## orthorhombic LaFe4Si (#65)
r2SCAN results
EFG tensor eigenvalue V_zz for La: -7.52 ×10²¹ V/m²
η of the EFG at La: 0.86
unsigned quadrupole coupling constant (QCC) of La: 37.5 MHz
highest La NQR frequency: 7.40 MHz
EFG tensor eigenvalue V_zz for Si: -1.41 ×10²¹ V/m²
η of the EFG at Si: 0.22

## tetragonal ScMgHf2 (#99)
r2SCAN results
net spin moment: 0.00 μB/atom